DFT results

gas-phase dissociation TiCl3(OEt) → TiCl3 + OEt by B2GP-PLYP-D3(BJ)//ωB97X-D3(BJ) (remark: not checked against measurements; a structure keeps a stray imaginary mode) → bond dissociation energy at 0 K 4.32 eV
corundum-type gallium sesquioxide, nitrogen substituting for oxygen, q = -1, defect density 1×10²⁰ cm⁻³, without phonon-carrier scattering by r2SCAN + T-matrix and Boltzmann transport (remark: this method missed its lab check on dopants that give free carriers) → average phonon-defect scattering rate at 1.5 THz due to the mass difference only 0.00017 ns⁻¹, average phonon-defect scattering rate at 2 THz due to the mass difference only 0.00052 ns⁻¹, average phonon-defect scattering rate at 3 THz due to the mass difference only 0.0023 ns⁻¹, average phonon-defect scattering rate at 4 THz due to the mass difference only 0.0061 ns⁻¹, average phonon-defect scattering rate at 6 THz due to the mass difference only 0.0051 ns⁻¹, average phonon-defect scattering rate at 8 THz due to the mass difference only 0.092 ns⁻¹
hydrolytic Si–O cleavage facilitated by aqueous H2PO4⁻ in a Si(OH)2F-OSiH3 cluster representing SiO2, 3 extra explicit H2O, [etchant] = 1 M, associative pathway by r2SCAN-D4/SMD//B3LYP-D4 (remark: this method missed its lab check) → relative Gibbs energy of the pre-reactive complex (25 °C, separated reactants as zero) -11.1 kJ/mol, ΔG‡(TS1) vs. separated reactants (Si–O formation, 25 °C) 34.9 kJ/mol, ΔG(INT1, adduct) at 25 °C relative to separated reactants 20.5 kJ/mol, free energy of intermediate 2 (an adduct) with respect to the isolated reactants at 25 °C 25.5 kJ/mol, ΔG(isolated reactants → TS3) at 25 °C with Si-O bond breaking and H transfer in TS3 42.7 kJ/mol, ΔG(separated reactants → product complex) at 25 °C 6.6 kJ/mol
bare Cu(111), band of the symmetric Hf-Cl stretch of Cl bonded to Hf (one mode per cell) at the reacting site after the step HfCl4 → HfCl3* + Cl*, 0.9 nm² cell by DFT (PBEsol) (remark: not checked against measurements; the product may have lower forms) → surface-normal component of the infrared intensity per cell 9.8 km/mol